Simulation summary

## second transition state in the aqueous cleavage of the Si-O bond of Si(CH3)(OH)2-OSiH3 (a cluster model of a low-k organosilicate) by water (helped by F⁻), 3 further explicit waters, etchant at 1 mol/L, associative path; at this point: Si-O breaks and H transfer
ωB97M-V/SMD//B3LYP-D4 results
Wiberg bond index (WBI) for the Si-O bond to the departing group: 0.23
IAO net charge q(Si) of the central atom: 1.79 e
intrinsic atomic orbital (IAO) charge of the departing oxygen: -1.05 e

## the third transition state in the aqueous cleavage of the Si-O bond of Si(OH)3-OH by HF, 3 further explicit waters, etchant at 1 mol/L, associative path; at this point: Si-O breaks
ωB97M-V/SMD//B3LYP-D4 results
Wiberg bond index (WBI) for the Si-O bond to the departing group: 0.21
IAO net charge q(Si) of the central atom: 1.95 e
intrinsic atomic orbital (IAO) charge of the departing oxygen: -0.76 e

## second intermediate in the aqueous cleavage of the Si-O bond of Si(OH)F2-OSiH3 (a cluster model of SiO2) by water (helped by acetic acid), 3 further explicit waters, etchant at 1 mol/L, associative path; at this point: adduct
ωB97M-V/SMD//B3LYP-D4 results
Wiberg bond index (WBI) for the Si-O bond to the departing group: 0.63
IAO net charge q(Si) of the central atom: 1.94 e
intrinsic atomic orbital (IAO) charge of the departing oxygen: -1.01 e

## second intermediate in the aqueous cleavage of the Si-O bond of Si(CH3)2(OH)-OSi(OH)3 (a cluster model of a low-k organosilicate) by water, 3 further explicit waters, in pure water, associative path; at this point: adduct
ωB97M-V/SMD//B3LYP-D4 results
Wiberg bond index (WBI) for the Si-O bond to the departing group: 0.50
IAO net charge q(Si) of the central atom: 1.68 e
intrinsic atomic orbital (IAO) charge of the departing oxygen: -1.04 e

## intermediate in the aqueous cleavage of the Si-O bond of Si(NHSiH3)(OSiH3)(OH)-OSiH3 (a cluster model of silicon oxynitride) by HF with H3O⁺, 3 further explicit waters, etchant at 1 mol/L, its parts already together, associative path; at this point: adduct
ωB97M-V/SMD//B3LYP-D4 results
Wiberg bond index (WBI) for the Si-O bond to the departing group: 0.70
IAO net charge q(Si) of the central atom: 1.89 e
intrinsic atomic orbital (IAO) charge of the departing oxygen: -1.02 e
Wiberg bond order of the new Si–F bond: 0.51

## TS1 for Si–O cleavage by HCl in the SiO₂ cluster model Si(OH)₃-OSi(OH)₃ in aqueous solution, 3 further explicit waters, etchant at 1 mol/L, its parts already together, associative path; at this point: Si-Cl forms and 2 H transfers
ωB97M-V/SMD//B3LYP-D4 results
Wiberg bond index (WBI) for the Si-O bond to the departing group: 0.46
IAO net charge q(Si) of the central atom: 1.80 e
intrinsic atomic orbital (IAO) charge of the departing oxygen: -0.89 e
Wiberg index of the developing Si···Cl bond: 0.48

## third transition state in the aqueous cleavage of the Si-O bond of Si(OH)3-OSi(OH)F2 (a cluster model of SiO2) by water (helped by H3PO4), 3 further explicit waters, etchant at 1 mol/L, associative path; at this point: Si-O breaks and H transfer
ωB97M-V/SMD//B3LYP-D4 results
Wiberg bond index (WBI) for the Si-O bond to the departing group: 0.34
IAO net charge q(Si) of the central atom: 1.89 e
intrinsic atomic orbital (IAO) charge of the departing oxygen: -0.93 e

## the transition state in the aqueous cleavage of the Si-O bond of Si(CH3)-O at a corner of the cage Si4O6, whose other corners bear H (a cluster model of a low-k organosilicate) by acid hydrolysis with H3O⁺, 3 further explicit waters, etchant at 1 mol/L, direct path with no adduct; at this point: Si-O forms, Si-O breaks and 2 H transfers
ωB97M-V/SMD//B3LYP-D4 results
Wiberg bond index (WBI) for the Si-O bond to the departing group: 0.38
IAO net charge q(Si) of the central atom: 1.76 e
intrinsic atomic orbital (IAO) charge of the departing oxygen: -0.91 e
Wiberg index of the developing Si···O bond: 0.40